With DFT (r2SCAN), we obtain for a (100)-oriented Ga$_{6}$Co$_{5}$Mn surface in Immm, No. 71 a vacuum work function of 4.7 eV.
Calculations on a (310)-oriented HgAg$_{2}$SI$_{2}$ surface in Cmc2$_{1}$, No. 36 with HSE06, as a correction to r²SCAN+rVV10 (remark: about 0.6 eV less on a face of like energy) yield a HSE06 ionisation potential (IP) of 6.54 eV and a HSE06 electron affinity of the most stable surface of 4.14 eV.
With hybrid DFT (HSE06), we obtain for Na24Er7YBr48 in P-1 (remark: 4f levels left out) a bandgap calculated with spin–orbit coupling (SOC) of 5.43 eV.
Calculations on Bi24AuSb7S48 in P1 with r²SCAN+rVV10 yield a G of 9 GPa and a tensile modulus of 26 GPa.
With r²SCAN+rVV10, against HSE06's band edges, we obtain for a Fe dopant on a Ge site in GeAs$_{4}$Se$_{7}$ in P$\bar{3}$m1, No. 164 a donor ionization energy ΔE$_{D}$ from the conduction band edge of 0.34 eV and an energy separation between the deepest defect level and the nearest band edge of 0.34 eV.
Calculations on the (130) surface of Cu3VO6 in Cmc21 with HSE06, as a correction to r²SCAN yield a depth of the HSE06 conduction band minimum below the vacuum level of 6.22 eV and a HSE06 ionisation potential (IP) of 8.42 eV.
Calculations on the (201) surface of Fe2Co5Si in Pbam with DFT (r2SCAN) yield a vacuum work function of 4.8 eV.
With DFT (r2SCAN), we obtain for Ba$_{3}$Si$_{6}$O$_{9}$N$_{4}$ in P3, No. 143 a separation between the STH level and the top of the valence band of 1.63 eV, an energy gain upon hole self-trapping of 0.64 eV and an O-centered hole polaron level depth of 0.00 eV.
Calculations on a (111)-oriented Ga$_{2}$Ta$_{3}$N surface in P4$_{1}$32, No. 213 with r²SCAN+rVV10 yield a surface energy γ of 2.3 J/m2.
Calculations on Y$_{2}$GeO$_{2}$ in I4/mmm, No. 139 with r²SCAN+rVV10 yield an average volume per atom of 19 A^3/atom.
With r²SCAN+rVV10, we obtain for InAsSe in Pm, No. 6 a G of 11 GPa and a tensile modulus of 29 GPa.
With r²SCAN+rVV10, without spin-orbit coupling, averaged at 300 K, over all directions, we obtain for Ag$_{3}$YTe$_{3}$ in R$\bar{3}$, No. 148 an average hole effective mass of 0.43 m0.
Calculations on Ca2Zr7O16 in R-3 with hybrid DFT (HSE06) yield a calculated minimum direct energy gap of 5.62 eV.
With r²SCAN, against HSE06's band edges, we obtain for O in an interstitial position in HgMgSi$_{2}$As$_{4}$ in I$\bar{4}$, No. 82 an acceptor ionisation energy (E$_{A}$ − E$_{V}$) of 1.07 eV and an energy separation between the deepest defect level and the nearest band edge of 0.41 eV.
With r²SCAN, against HSE06's band edges, we obtain for interstitial Fe in BiTaO4 in P-1 a donor ionization energy ΔE$_{D}$ from the conduction band edge of 0.96 eV and an energy separation between the deepest defect level and the nearest band edge of 1.67 eV.
With DFT (r2SCAN), we obtain for Rh$_{3}$Ca$_{2}$Si in R$\bar{3}$m, No. 166 an average energy of a set of vacancies of 1.47 eV.
With r²SCAN+U, we obtain for CaNi$_{8}$Co$_{3}$P$_{8}$O$_{32}$ in P1, No. 1 an average volume per atom of 11 A^3/atom.
With DFT (r2SCAN), we obtain for Sr$_{2}$Li$_{3}$Ge$_{5}$ in Ibam, No. 72 an E$_{form}$ of -0.5 eV atom⁻¹.
Calculations on a neutral S vacancy in BaHf4S8 in R-3m with r²SCAN+rVV10 yield a vacancy-induced change in total magnetic moment of 0.00 Bohr magnetons.
Calculations on a (103)-oriented Sn$_{2}$Ag$_{2}$Ba surface in I4/mmm, No. 139 with DFT (r2SCAN) yield a H adsorption energy (r2SCAN) of 0.03 eV, a Cl adsorption energy (r2SCAN) of -1.76 eV and an E$_{ads}$(H) − E$_{ads}$(Cl) (r2SCAN) of 1.79 eV.
Calculations on In$_{2}$Au$_{2}$Sr in Pnma, No. 62 with DFT (r2SCAN) yield a theoretical density of 9.52 g/cm³, an energy above the lowest-energy combination of other phases of -15 meV/atom, an E$_{coh}$ per atom of 3.33 eV atom⁻¹ and a density of states at the Fermi energy of 0.43 per eV per atom.
Calculations on TaSbO$_{4}$ in Pnna, No. 52 with DFT (r2SCAN) yield a net spin moment of 0.0 Bohr magnetons per atom.
With r²SCAN+rVV10, we obtain for SbXe$_{8}$I$_{7}$F$_{56}$ in I4, No. 79 an average volume per atom of 17 A^3/atom.
With HSEsol, we obtain for TlLaP2S6 in P21/c a net spin moment of 0.0 Bohr magnetons per atom.